Calculated properties

PBE run on tetragonal ordered Al0.5Ga0.5P in No. 115 finished: ΔE_mix vs. F-43m GaP and F-43m AlP = 3.263 meV atom⁻¹